DFT results

| crystal | case | functional | mean Bader charge of the F bonded to it (before the kick) [e] | mean Bader charge of the Ge bonded to it (before the kick) [e] | mean Bader charge of the O bonded to it (before the kick) [e] |
|---|---|---|---|---|---|
| fluorinated rutile GeO2(110), with 5.6 terminal F and 5.6 bridging F per nm² | recoil ejection of GeF from the surface, outward normal kick, whole GeF moiety with shared ligands, anchored by 4 Ge-O, 1 Ge-F and 1 F-Ge bonds, Ge 1.96 Å below the highest atom, 1.07 nm² cell, 0 K | DFT (r2SCAN) | -0.66 | 2.46 | -1.20 |